compound & symmetry & case & functional & bulk modulus [GPa] \\
\hline
tetragonal FeIrLuB$_{2}$ & I$\bar{4}$m2 & - & MACE-MPA-0 (machine-learned potential) & 69 \\
Nb8V & I4/mmm & - & PET-MAD-S 1.6 (machine-learned potential) & 118 \\
cubic MoSrSe$_{3}$ & Pm$\bar{3}$m & - & r²SCAN & 78 \\
triclinic ZnCdMg$_{2}$S$_{4}$ & P1 & - & PET-OMat-S (machine-learned potential) & 57 \\
AuCo4NiSn2 & Amm2 & - & SevenNet-0 (machine-learned potential) & 120 \\
triclinic InAgMgSe$_{2}$S & P1 & P1 atomic arrangement with 56% mixed pairs & MACE-MPA-0 (machine-learned potential) & 44 \\
hexagonal SnAuCu$_{6}$ & P$\bar{6}$m2 & - & r²SCAN & 142 \\
BaSiF6 & Fm-3m & - & PET-MAD-S 1.6 (machine-learned potential) & 53 \\